Computed values

compound & symmetry & system & functional & remark & result \\
\hline
bixbyite indium sesquioxide & No. 206 & Ga atom occupying an In lattice site paired with a N atom occupying an O lattice site (Ga$_{In}$–N$_{O}$), charge +2, spin 1/2, on the In site with 6 O at a mean 2.19 Å, about C1 symmetry, nucleus: O with 1 N at 1.36 Å and 2 In at 2.26 to 2.34 Å, 1.36 Å from the atom with the most spin & HSE06 & - & a$_{iso}$(¹⁷O) -21.9 MHz; ¹⁷O dipolar hyperfine coupling T (A∥ = a$_{iso}$ + 2T) -38.2 MHz; ¹⁷O quadrupole coupling constant -11.4 MHz; asymmetry parameter of the electric-field-gradient (EFG) tensor 0.89; Voronoi spin population of the atom 0.212 electrons; PAW-sphere s spin population of the atom 0.004 electrons \\
hydroxylated w-ZnO(0001) with a bridging OH coverage of 5.6 nm⁻² & - & Sn atom (in C2H7O3Sn; bonded to 3 O, and to 2 O of the surface) of the adsorbed product of the step O-Sn(OMe)3* + H2O → O-Sn(OH)(OMe)2* + MeOH (earlier: Sn(OMe)4 monomer binds at O-H and loses OMe as MeOH), surface concentration Γ = 0.92 nm⁻² & r2SCAN on r2SCAN+rVV10 geometries & the slab has an unscreened polarization field; the product may have lower forms & net Bader charge of the tin atom in the ground state 2.44 e; Sn Bader charge (core-hole state, incl. hole charge) 2.72 e; extra electrons in the adsorbate's Bader volumes with the core hole relative to the ground state (overestimate of charge transfer) 0.39 \\
amorphous In-Ga oxide (In:Ga = 1:2) & - & Ga atom (bonded to 5 O; 3.61 Å from the defect) at an O vacancy (charge 0; the missing O was bonded to 2 In and 1 Ga; nearest metals In at 1.8 Å, Ga at 1.8 Å, In at 2.5 Å, Ga at 3.6 Å and Ga at 3.6 Å) & r2SCAN & such values missed their lab check; a learned potential made the glass & C_Q(⁷¹Ga) 6.2 MHz; EFG tensor asymmetry 0.77 \\
volume diffusion of Ta in fcc Rh & - & - & RPBE & the same calculation in r2SCAN missed its lab check & relative stability of substitutional Ta (energy above the lowest-energy Ta state there) 0.00 eV; relative energy of the substitutional Ta–vacancy pair on Rh sites, referenced to the most stable Ta state there 1.59 eV \\
product complex of the gas-phase ligand exchange Co(Me-amd)2 + Al(CH3)3 → Co(Me-amd)(CH3) + Al(Me-amd)(CH3)2 & - & quartet; Me-amd: N,N'-dimethylacetamidinate & ωB97X-D3(BJ) & - & ΔS with respect to the free reactants at 298 K and 1 bar -209.8 J/(mol K); length of the extra nitrogen-aluminum bond connecting the two reaction partners 1.91 Å; N-Al Mayer bond order (extra bond between the reactants) 0.75; Hirshfeld partial charge summed over the first reactant's atoms 0.33 e; total spin population on the atoms of the first reactant 2.87 \\
interstitial oxygen near the interfaces of a HfO$_{2}$/SiO$_{2}$ bilayer dielectric on Si(110) & - & 4.1 Å into the amorphous HfO2 from interface 3, the second interface of SiO2 with HfO2, bonded to 2 Hf + 1 O at charge 0, bonded to 3 Hf at charge -2 & HSE06 & one site in one model; shallow levels aren't counted; the defect moves or rebonds away from this site; its depth differs with its charge & most stable charge state over the full Si bandgap -2 e \\
Mo(110) with 0.5 ML O in threefold hollows, (2×1) & - & one impact of a neutral 35 eV Ar atom, incident along the normal, aimed at a point 0.1 Å from the middle of the widest gap between the top atoms, on a line that passes 1.57 Å from Mo 0.1 Å below the top and 1.60 Å from Mo 0.1 Å below the top, slab at 0 K, depth below the host's uppermost atom (above it counts as negative) & r2SCAN molecular dynamics & one trajectory, not a mean & E$_{kin}$ of the slab at 36.5 fs 9.88 eV; E$_{kin}$ of the slab at 51.4 fs 15.83 eV; E$_{kin}$ of the slab at 74.4 fs 12.05 eV; E$_{kin}$ of the slab at 104.3 fs 9.04 eV; E$_{kin}$ of the slab at 132.5 fs 6.16 eV; E$_{kin}$ of the slab at 159.8 fs 9.10 eV \\
amorphous indium zinc oxide with an atomic In:Zn ratio of 1:5 & - & Zn atom (bonded to 4 O at 1.93 to 2.20 Å), quenched sample no. 5, free of defects & r2SCAN with semicore states & such values missed their lab check; a learned potential made the glass; the sign means little, as η is near 1 & ⁶⁷Zn NQCC (C_Q) 28.1 MHz \\